{"compound": "(112̄0)-oriented trigonal Ga₂AlP₃ surface", "space_group": "P3m1", "system": "d_slab = 5.8 Å", "method": "DFT (PBEsol)", "ionization potential (IP) [eV]": 5.5}
{"compound": "orthorhombic MgZn₃F₈", "space_group": "Immm", "method": "DFT (r2SCAN)", "density ρ [g/cc]": 4.535, "nearest-neighbor distance averaged over all atoms [Å]": 2.000, "cell length a [Å]": 6.216, "b-axis length [Å]": 6.619, "cell length c [Å]": 6.629, "average distance between Mg and its 6 nearest neighbours [Å]": 1.995}